displacement of 2 H₂O from [Zn(C₂H₈N₂)(H₂O)₄]²⁺(aq) by C₂H₈N₂(aq) to form [Zn(C₂H₈N₂)₂(H₂O)₂]²⁺(aq), ligand, in any protonation state: ethylenediamine by LC-ωPBE-D3(BJ)/SMD//B3LYP-D4 with no outer waters (remark: the same calculation in ωB97M-V/SMD missed its lab check; the method's mean absolute error on like measurements is 8.8 log units) => log K for binding at 25 °C 12.2